Simulation summary

Q: What does r²SCAN give for indium impurity at the (10-11)[1-210] symmetric tilt boundary in hexagonal close-packed ruthenium (substitutional at the most compressed Ru site, one solute per 0.66 nm²) (remark: this method missed its lab check)?
A: The segregation energy from a substitutional site in bulk Ru (negative if bound) is -0.18 eV.